Crystal, Case, Method, Remark, Result
α-quartz SiO2(0001) with 9.7 geminal silanols per nm², "etch step (*O)Si(OH)3 + H2O(g) + H2O(g) → *OH + H2O(g) + Si(OH)4(g) (H2O breaking the last Si-O back bond, with a second H2O as the proton's relay; once the site has reacted with 1 H2O), 1.44 nm² cell", r²SCAN+rVV10, not checked against measurements; a better way to the gas may need less, ΔE for desorbing both volatile reaction products 2.31 eV
"hydroxylated monoclinic HfO2(-111) with terminal OH, bridging OH and H2O densities of 2.3, 2.3 and 2.3 nm⁻², respectively", "etch step *Hf + *OH + HF(g) + HF(g) → *Hf-F + HF(g) + H2O(g) (HF turning OH into H2O, with a second HF as the proton's relay), surface unit cell of 1.31 nm²", r²SCAN+rVV10, not checked against measurements; a better way to the gas may need less; the product is barely a minimum, energy change on desorption of both gaseous products 2.18 eV